Task: estimate the r2SCAN result for ilmenite-type lithium metatantalate.
Answer: B/G 2.34, longitudinal wave velocity 4.57 km/s, transverse wave speed c$_T$ 2.39 km/s, mean sound speed 2.67 km/s, Debye temperature T$_D$ 356 K and minimum phonon thermal conductivity 1.0 W/mK
As measured, LiTaO3 (R3c) has a longitudinal speed of sound of 6.19 km/s and a Debye temperature of 504 K (from elastic constants, tantalum-rich crystal). As measured, LiTaO3 (trigonal, R3c) has a transverse speed of sound of 3.514 km/s (298 K, Hill average of measured adiabatic single-crystal elastic constants).

Q: What does r2SCAN give for CoNi$_4$ intermetallic [I4/m, no. 87] (remark: metallic, and in good metals electrons carry most of the heat)?
A: The B/G is 2.19, the longitudinal wave velocity is 6.18 km/s, the transverse wave speed c$_T$ is 3.29 km/s, the mean sound speed is 3.67 km/s, the Debye temperature T$_D$ is 499 K and the minimum phonon thermal conductivity is 1.5 W/mK.